Calculated properties

## Sn-alloyed polar Pca2₁ HfO2 with Sn on 6.25% of cation sites, (001) film at 0% biaxial strain, one quasi-random Hf30Sn2O64 cell, uniform polarization reversal with the polar and spacer layers swapping roles
GGA-PBEsol results
remark: the same calculation in r2SCAN+rVV10 missed its lab check; real films switch at far lower fields
intrinsic coercive field for forward switching, from the steepest slope of the energy path: 16.6 MV/cm
intrinsic E_c from the steepest slope of the path (backward): 16.7 MV/cm

## amorphous oxide of In and Zn in the atomic ratio 2:1, In atom (bonded to 5 O; to 6 O without the defect; 2.10 Å from the defect) at an O vacancy with one H 3.1 Å away (charge -1; as H on metal; the missing O was bonded to 3 In; the metals nearest to the vacant site are In at 1.5 Å, In at 2.1 Å, In at 2.4 Å, Zn at 2.4 Å and In at 3.6 Å)
r²SCAN results
remark: not checked against measurements; a learned potential made the glass; it may ionize in a larger cell; metals trap two of the electrons, and in HSE06 such forms are almost never as stable as charge +1; includes a lasting rearrangement of the glass; without the cell's charged background, about 0.2 eV higher per unit of positive charge; with the core hole its sign may differ
In 1s binding energy shift in the initial-state approximation, relative to the In mean in the pristine film: 0.28 eV
initial-state In 1s core-level shift (CLS) from the same atom's binding energy in the pristine structure: 0.41 eV

## rearranged form of bare monoclinic HfO2(001), then modified (added HCl: 0.9 per nm²), recoil ejection of Cl from the surface, kick along the outward normal to the Cl atom, which has 2 Cl-Hf bonds to the surface and lies 0.86 Å below the highest atom, 1.06 nm² cell at 0 K, one trajectory after a recoil of 6.909 eV
r2SCAN molecular dynamics results
remark: the fragment may still share charge with the slab where its flight was stopped
F_restoring on Cl at t = 8.71 fs: 1.48 eV/Å
F_restoring on Cl at t = 17.71 fs: 1.91 eV/Å
F_restoring on Cl at t = 26.71 fs: 1.87 eV/Å
F_restoring on Cl at t = 37.21 fs: 1.71 eV/Å
F_restoring on Cl at t = 49.21 fs: 1.38 eV/Å
F_restoring on Cl at t = 62.71 fs: 1.10 eV/Å

## amorphous oxide of In and Zn in the atomic ratio 5:1, In atom (with a share of the trapped electrons; neighbours O at 2.19, 2.21, 2.22, 2.49 and 2.55 Å; nearest metal In at 2.81 Å; 3.54 Å from the defect) at interstitial H (charge -1; as a hydroxyl; nearest metals Zn at 2.4 Å, In at 2.6 Å, In at 2.9 Å, In at 3.0 Å and In at 3.0 Å)
r2SCAN ΔSCF results
remark: not checked against measurements; a learned potential made the glass; the structure isn't a minimum in HSE06; it may ionize in a larger cell; metals trap two of the electrons, and in HSE06 such forms are almost never as stable as charge +1; includes a lasting rearrangement of the glass; without the cell's charged background, about 0.2 eV higher per unit of positive charge
In 3d XPS binding energy shift vs. the mean over In atoms in the defect-free film: -0.27 eV

## the gas-phase protolysis Ni(dmap)2 + N2H4 → Ni(NH2NH)(dmap) + Hdmap, Hdmap: 1-dimethylamino-2-propanol, dmap: 1-dimethylamino-2-propoxide
transition-state theory with Eckart tunneling on ωB97M-V//ωB97X-D3(BJ) results
remark: this method missed its lab check on rates; spin-contaminated; part of the path wasn't followed, so the barrier may be higher
log10 of the high-pressure-limit rate constant (cm³ molecule⁻¹ s⁻¹) at 100 °C: -23.4
log10 of the high-pressure-limit rate constant (cm³ molecule⁻¹ s⁻¹) at 200 °C: -21.4
log10 of the high-pressure-limit rate constant (cm³ molecule⁻¹ s⁻¹) at 300 °C: -20.2
log10 of the high-pressure-limit rate constant (cm³ molecule⁻¹ s⁻¹) at 400 °C: -19.2

## a regular Al-O bond near the interface of Al2SiO5 on GaN(0001), 1.4 Å into the amorphous Al2SiO5 from interface 1, the Ga face, (0001), of GaN against Al2SiO5, total charge 0, reaction: among the atoms of Al-O + HF, a step that breaks O-H, O-Al, O-Al, Al-F, Al-O and Al-F and forms O-H, Al-O, Al-F and Al-O
RPBE results
remark: one path at one site in one model; an end point may not be fully relaxed; the path dips below its end; not checked against measurements
energy of the reaction-path end point relative to the neutral site and HF at infinite separation: 1.48 eV

## bilayer of H-MoSTe (Te-Mo-S from the bottom) on H-MoSTe (S-Mo-Te from the bottom) in AbA AcA stacking, sites lettered from the bottom, anions in capitals
HSE06-D3(BJ) on r2SCAN+rVV10 geometries results
remark: not checked against measurements; sensitive to the layer spacing, which this method didn't relax
total energy relative to the AbA BaB configuration: 163.56 meV per unit cell

## ordered Hf0.5Zr0.5O2 [Pc, #7], lanthanum–aluminum complex (La_{Hf}–Al_{Hf}), polar orthorhombic phase, Hf and Zr in alternate (001) planes, charge -1, spin 1/2, about C1 symmetry, nucleus: Al with 6 O at 1.88 to 2.02 Å, part of the defect, 1.88 Å from the atom with the most spin
DD-PBE0 on HSE06 geometries results
remark: this charge is never the stable one; the isotropic part lacks core polarization
²⁷Al isotropic hyperfine coupling constant: -29.3 MHz
²⁷Al dipolar hyperfine coupling b (A_∥ = a_iso + 2b): 0.86 MHz

## zircon-type hafnium orthosilicate, phosphorus–fluorine complex (P_{Si}–F_{O}), charge -1, spin 1/2, about C1 symmetry, nucleus: O with 1 P at 1.78 Å and 2 Hf at 2.04 to 2.08 Å, 1.78 Å from the atom with the most spin
r2SCAN on HSE06 geometries results
remark: this charge is never the stable one; the sign means little, as η is near 1
¹⁷O nuclear quadrupole coupling e²Qq/h: -2.98 MHz

## α-cristobalite SiO2(101) with 4.9 single silanols per nm², reaction O-SiMe2(OMe)* + O3 → O-SiMe(OMe)(OOOMe)* (oxidant's insertion; following O-H* + SiMe2(OMe)2 → O-SiMe2(OMe)* + MeOH; the grafted Si is bonded to one O of the surface), 1.63 nm² cell
transition-state theory on ωB97M-V//r2SCAN+rVV10 results
remark: not checked against measurements; a lower path may exist; one determinant describes ozone poorly
base-10 logarithm of the rate constant (s⁻¹) at 300 °C, with the adsorbed state as the initial state: -0.2
base-10 logarithm of the rate constant (s⁻¹) at 400 °C, with the adsorbed state as the initial state: 1.6

## the transition state of the gas-phase protolysis Ta(NH2)I4 + NH3 → Ta(NH2)2I3 + HI, singlet path, step 1 of 2
ωB97X-D3(BJ) results
tantalum–iodine distance for the bond that the reaction cleaves: 4.00 Å
Mayer bond order of the reaction's scissile Ta–I bond: 0.20
hydrogen–nitrogen distance for the bond that the reaction cleaves: 1.05 Å
Mayer bond order of the reaction's scissile H–N bond: 0.85
Ta–N distance (bond formed in the reaction): 2.26 Å
Mayer bond index of the Ta-N bond that the reaction creates: 0.56

## reaction Hf(CH3NCH2)(N(CH3)2)3* → Hf(N(CH3)2)3* + CH3NCH2* on Si-terminated HfSi(210) (axes b < c < a)
rev-vdW-DF2 results
remark: this method puts whole depositions too far uphill
surface reaction energy ΔE, each adsorbate in its own cell: -0.08 eV